Computed values

| crystal | space group | case | theory | remark | surface energy [J/m2] |
|---|---|---|---|---|---|
| Y2Ni2BiSb | R3m | (11-20) facet, 4.5 Å film | MACE-MPA-0 (machine-learned potential) | - | 1.1 |
| C49-TiSi2 | - | (001) facet, 12.5 Å film | PW91 | doubtful: it includes the strain energy of another functional's geometry | 1.5 |
| ZnGa2S4 | I-42m | (101) surface, 18.6 Å film | PBE+U | doubtful: it includes the strain energy of another functional's geometry | 0.5 |
| CSi2 | P3m1 | (11-20) facet, 6.4 Å film | PBEsol | - | 1.5 |
| GeSc2Se2Te2 | Imm2 | (100) surface, 8.3 Å film | PBE | doubtful: it includes the strain energy of another functional's geometry | 0.2 |
| AgCuAl2 | P4mm | (110) surface, 4.0 Å film | PET-OMat-S (machine-learned potential) | - | 1.0 |
| orthorhombic OsB2 | Pmmn | (100) surface, 7.2 Å film | PBE | doubtful: it includes the strain energy of another functional's geometry | 2.6 |
| In4AlP4Sb | Cm | (010) facet, 6.3 Å film | PBEsol | doubtful: it includes the strain energy of another functional's geometry | 0.7 |